Calculated properties

At the r2SCAN level, FeIr2Rh [I-4m2] (at 4 GPa) shows a volume per atom of 13.5 Å³/atom.

According to PBEsol, ordered MgSn0.5Si0.5N2 [I-42m] has a c13 of 114.8 GPa, a c33 of 234.0 GPa, a c44 of 107.8 GPa, a Voigt-Reuss-Hill Poisson ratio ν_VRH of 0.286, a speed of sound (longitudinal, polycrystalline) of 7.789 km s⁻¹ and a polycrystalline transverse sound velocity of 4.265 km s⁻¹.

According to vdW-DF-cx, Ir2PdIn3 [P4/mmm] has a density of states within about 0.4 eV of the Fermi energy of 0.299 states/eV per atom.

According to BLYP, PbCaF6 [Fm-3m] (at a pressure of 4 GPa) has a volume per atom of 19.8 Å³/atom.